Calculated properties

LAK with a full core hole on r2SCAN geometries gives an O atom (neighbours Ga at 1.90 Å (which has 4 O), Ga at 1.94 Å (4 O), Zn at 2.11 Å (4 O), In at 2.39 Å (5 O)) in amorphous oxide with a metal composition of In:Ga:Zn = 1:2:1 (quenched structure 6, no defects, broadening of 1 eV, energy axis shifted so the ZnO peak matches experiment) (remark: such values missed their lab check; a learned potential made the glass) an O K-edge absorption onset at a cross section of 0.25 Mb of 532.43 eV, an absorption-weighted mean photon energy ⟨E⟩ at the O K edge from 528 to 548 eV of 538.47 eV, an O K-edge NEXAFS peak position (1st of 2) of 534.3 eV and an energy of the 2nd of 2 peaks in the O K-edge XANES of 538.5 eV.

optB88-vdW//rev-vdW-DF2 predicts that Al(EtCp)Cl2 adsorbed on Al-terminated Ni2Al3(10-11) (remark: the same calculation in rev-vdW-DF2 missed its lab check) has an energy of adsorption (negative = exothermic) of -2.68 eV and a formation energy relative to Al(s), CH₄(g), HCl(g) and H₂(g) of 1.80 eV.

DD-PBE0 gives interstitial O in amorphous In-Zn-O with an In/Zn atomic ratio of 2/1 (at a site where it rests at charge 0 as a peroxide ion, with O bonded to In at 2.26 Å, In at 2.31 Å, In at 2.34 Å, and O bonded to In at 2.22 Å, In at 2.33 Å, Zn at 2.47 Å) (remark: a learned potential made the glass; not checked against measurements, and a related check on crystals missed; a single hole may be bound too weakly; one site in one model; includes a lasting rearrangement of the glass) an effective correlation energy U of -0.71 eV.

DFT-r2SCAN predicts that Ru at the Mo(110)/TaN(0001) coincidence interface with N-terminated WC-type TaN (one solute per 1.05 nm² of interface, lattice-matched at 15:14 surface cells with a 0.4° twist, mismatch strain of 1.4% and -0.7% taken up by TaN) (remark: not checked against measurements; an idealized interface, with no sites tried inside the TaN) has an E_seg at the most favorable segregation site, relative to a substitutional site in bulk Mo (negative if bound) of -0.65 eV.

HSE06-D3//r2SCAN+rVV10 gives acetic acid adsorbed on hydroxylated α-Al2O3(1-102), with 4.1 terminal OH and 4.1 bridging OH per nm² (non-dissociative adsorption, θ = 0.82 nm⁻²) (remark: not checked against measurements; a bond of the surface opens) an adsorption energy, defined as E(adsorbate/surface) − E(surface) − E(free adsorbate) of -1.91 eV.

DFT-r2SCAN predicts that an O atom (bonded to 2 Ga and 1 Zn; 3.44 Å from the defect) at interstitial H (charge -1; as H on metal; nearest metals Ga at 1.6 Å, Ga at 2.7 Å, Zn at 2.8 Å, Zn at 3.0 Å and Ga at 3.0 Å) in amorphous oxide of Ga and Zn in the atomic ratio 2:1 (remark: not checked against measurements; a learned potential made the glass; usually not the lowest form at this charge; includes a lasting rearrangement of the glass; without the cell's charged background, about 0.2 eV higher per unit of positive charge; with the core hole its sign may differ) has an initial-state O 1s core-level binding energy shift relative to the O average in the defect-free film of 0.16 eV and a change in the atom's initial-state O 1s binding energy on introducing the defect of 0.05 eV.

LAK on r2SCAN geometries gives an O atom (bonded to 3 In and 1 Ga; 3.96 Å from the defect) at interstitial H (charge -1; as H on metal; nearest metals Ga at 1.6 Å, In at 2.3 Å, In at 3.0 Å, Ga at 3.4 Å and In at 3.5 Å) in amorphous oxide of In and Ga in the atomic ratio 3:1 (remark: such values missed their lab check; a learned potential made the glass; usually not the lowest form at this charge; includes a lasting rearrangement of the glass) a C_Q(¹⁷O) of -2.46 MHz.

DFT-PBEsol predicts that the band of the scissor of CH2 bonded to C and N (mixed with the antisymmetric deformation of CH3 bonded to C; one mode per cell) at the reacting site before the step O-Hf(NEtMe)(OH)2* + H2O → O-Hf(OH)3* + HNEtMe (earlier: Hf(NEtMe)4 binds at O-H and loses NEtMe as HNEtMe, then H2O replaces the grafted group's NEtMe with OH, releasing HNEtMe (twice)) on OH-terminated α-cristobalite SiO₂(101) with 4.9 single Si-OH groups per nm² (computational cell 1.6 nm² in area) (remark: not checked against measurements) has an absolute IR intensity A per cell (E-field perpendicular to the surface) of 0.9 km/mol.

DFT-r2SCAN predicts that an O atom (bonded to 2 In and 2 Zn; 3.94 Å from the defect) at interstitial H (charge -1; as a hydroxyl; nearest metals Zn at 2.3 Å, Zn at 2.4 Å, In at 2.4 Å, Zn at 2.5 Å and Ga at 3.3 Å) in amorphous oxide with a metal composition of In:Ga:Zn = 2:1:2 (remark: not checked against measurements; a learned potential made the glass; it may ionize in a larger cell; metals trap two of the electrons, and in HSE06 such forms are almost never as stable as charge +1; without the cell's charged background, about 0.2 eV higher per unit of positive charge; with the core hole its sign may differ) has an initial-state O 1s core-level binding energy shift relative to the O average in the defect-free film of 0.15 eV and a change in the atom's initial-state O 1s binding energy on introducing the defect of -0.19 eV.

PBEsol ΔSCF on r2SCAN+rVV10 geometries predicts that an O atom (bonded to C and Ti, and to Si of the surface; one of 3 alike) of intact adsorbed Ti(OMe)4 on adsorbate-free CoSi₂(111) cut to expose an intact Si-Co-Si sandwich layer (surface coverage 0.91 nm⁻²) (remark: not checked against measurements) has a core-level O 1s binding-energy shift (relative to O bonded to C and Ti in gaseous Ti(OMe)4, after adding the adsorbate-free surface's work function) of 1.12 eV.

DD-RSH-CAM predicts that Au on Mg's site in MgZn3Se4 (P-43m) (an ordered alloy) (remark: spin-orbit coupling matters here, and is left out; less sure for a partly filled d or f shell; this method missed its lab check) has a (+1/0) CTL above the VBM of 0.63 eV, a (+1/0) CTL below the CBM of 2.74 eV, a (0/-1) CTL above the VBM of 1.17 eV and a (0/-1) CTL below the CBM of 2.20 eV.

r2SCAN on HSE06 geometries gives a complex of a fluorine dopant on an oxygen site and a lanthanum dopant on a hafnium site in ordered Hf₀.₅Zr₀.₅O₂ (Pc, No. 7) (polar orthorhombic phase, Hf and Zr in alternate (001) planes, charge +1, spin 1/2, on the O site with 1 Hf and 2 Zr at a mean 2.11 Å, about C1 symmetry, nucleus: Zr with 7 O at 2.02 to 2.29 Å, 4.02 Å from the atom with the most spin) (remark: a lower, rearranged state exists) a quadrupole interaction constant eQV_zz/h for zirconium-91 of 23.4 MHz and a local spin population from Voronoi analysis of 0.007 electrons.

r2SCAN+rVV10 predicts that a w-Ga₀.₆₇Sc₀.₃₃N(0001) capacitor (W(110) electrodes, shorted, V = 0) (8 cation planes thick, ordered alloy with zigzag chains of the rarer cation, bcc W strained to fit the film, single domain, at the interface that the polarization points toward) (remark: not checked against measurements; an interface reacted) has a number of contacts from film N to electrode W, normalized by interface area of 1.2 per nm², a d_min(N_film–W_electrode) of 2.49 Å, an average N(film)–W(electrode) contact distance of 2.49 Å, a number of contacts from film Ga to electrode W, normalized by interface area of 18.8 per nm², a d_min(Ga_film–W_electrode) of 2.64 Å and an average Ga(film)–W(electrode) contact distance of 2.94 Å.

a mean-field microkinetic model on r2SCAN+rVV10//rev-vdW-DF2 (worse than guessing on published processes) predicts that thermal atomic layer deposition of MoSi₂ on the Si-terminated (10-11) surface of hexagonal MoSi₂ using Mo(C₆H₆)₂ followed by SiH₃Cl (doses: 10 Pa for 2 s then 100 Pa for 10 s, with 5 s purges) (remark: this model missed its lab check; the model has no sink for the precursor's carbon, so any that stays limits growth; some by-products' volatility is assumed; no growth of MoSi2, with solid SiC favoured; that may be false, as this functional puts deposition too far uphill) has a net Mo deposition per ALD cycle at 400 °C of 0.00 atoms/nm² and a net Si deposition per ALD cycle at 400 °C of 0.00 atoms/nm².

HSE06 on r2SCAN geometries gives an O atom (bonded to 1 Ga and 3 Zn; 3.84 Å from the defect) at interstitial H (charge +1; as a hydroxyl; nearest metals Ga at 2.3 Å, Zn at 2.4 Å, Zn at 2.5 Å, Ga at 2.7 Å and Ga at 2.8 Å) in amorphous oxide of Ga and Zn in the atomic ratio 1:1 (remark: such values missed their lab check; a learned potential made the glass) a C_Q(¹⁷O) of 3.85 MHz.

DFT-r2SCAN predicts that an O atom (bonded to 1 In and 3 Zn; 3.48 Å from the defect) at an O vacancy holding one H (charge -1; as H on metal; the missing O was bonded to 1 In, 1 Ga and 2 Zn; nearest metals Ga at 2.0 Å, Zn at 2.1 Å, Zn at 2.1 Å, In at 2.5 Å and Ga at 3.3 Å) in amorphous oxide with a metal composition of In:Ga:Zn = 3:1:2 (remark: not checked against measurements; a learned potential made the glass; it may ionize in a larger cell; metals trap two of the electrons, and in HSE06 such forms are almost never as stable as charge +1; without the cell's charged background, about 0.2 eV higher per unit of positive charge; with the core hole its sign may differ) has an initial-state O 1s core-level binding energy shift relative to the O average in the defect-free film of -0.17 eV and a change in the atom's initial-state O 1s binding energy on introducing the defect of -0.19 eV.